Calculated properties

When RhFeSrP2 (space group I-4m2, tetragonal) is calculated with PBEsol+DMFT, the largest paramagnetic-state d-shell local moment at long times is 0.189 μ_B, the max. d-shell μ_inst is 1.737 μ_B and the QP mass enhancement is 1.211.

We ran vdW-DF2 on Mg_Sc in Rh3ScC (space group Pm-3m, cubic) (substitution level 1/8) (remark: doubtful: it includes the strain energy of another functional's geometry) and found that its substitution energy E_sub is 0.95 eV.

When Bi_Sb (site 1 of 2) in Ba3Sb2O (space group Pbam, orthorhombic) (substitution level 1/16) is calculated with DFT-HSE06, the calculated largest energy gap near the Fermi level is 0.877 eV and the calculated energy of the lowest unoccupied state relative to the highest occupied state is 0.877 eV.

When neutral V_Zr (8-fold site) in CoZr3Si3 (space group C2/m, monoclinic) (simulation box of 42 atoms) is calculated with DFT-r2SCAN, the mean radial displacement of the defect's first coordination shell (positive outward) is -0.037 Å and the displacement d_max of the most displaced host atom is 0.185 Å.

We ran BLYP on Pb_In (site 1 of 5) in In9Cu11 (space group P2/m, monoclinic) (substitution level 1/18) (remark: doubtful: it includes the strain energy of another functional's geometry) and found that its substitution energy E_sub is 0.55 eV.

When Mn_V in α-divanadium pentoxide (space group Pmmn, orthorhombic) (25% Mn substitution) is calculated with r2SCAN0, the calculated energy of the lowest unoccupied state relative to the highest occupied state is 3.196 eV, the total magnetic moment per cell is 2 μ_B and the maximum local spin moment is 2.580 μ_B.

We ran DFT-HSE06 on the (100) facet of Sn4PbSe5 (space group C2/m, monoclinic) (slab thickness = 12.2 Å) (remark: doubtful: the cells may differ in a second way, such as a distortion that only some of them made, so their differences needn't come from the stated change) and found that its calculated bandgap energy is 1.22 eV.

When YAlO3 (yttrium monoaluminate) (space group Pnma, orthorhombic) is calculated with DFT-r2SCAN, the G_VRH is 125.4 GPa, the modulus of elasticity (Hill average) is 313.6 GPa, the isotropic Poisson ratio (VRH) is 0.251, the aggregate compressional wave velocity V_P is 8.394 km s⁻¹, the v_t (polycrystal) is 4.842 km s⁻¹ and the θ_D from elastic constants is 738.5 K. As measured, it has a longitudinal speed of sound of 8.12 km/s (perovskite structure, polycrystal) and a transverse speed of sound of 4.57 km/s (perovskite structure, polycrystal).

When the (001) facet of SrPo (strontium polonide) (space group Fm-3m, cubic) (slab thickness = 13.5 Å) is calculated with HISS+SOC, the calculated bandgap energy is 1.87 eV.

When Cr_V in VHfF6 (space group Fm-3m, cubic) (substitution level 1/4) is calculated with DFT-PBEsol, the substitution energy E_sub is 1.18 eV.

When GaRuSr4O8 (space group Cmmm, orthorhombic) is calculated with SevenNet-l3i5 (machine-learned potential) (remark: not the ground state), the compression modulus is 112 GPa.

We ran r2SCAN+rVV10 on S_N (site 5 of 6) in TaZr2Hf3N6 (space group P3m1, trigonal) (substitution level 1/24) and found that its density of states within about 0.4 eV of the Fermi energy is 0.267 states/eV per atom.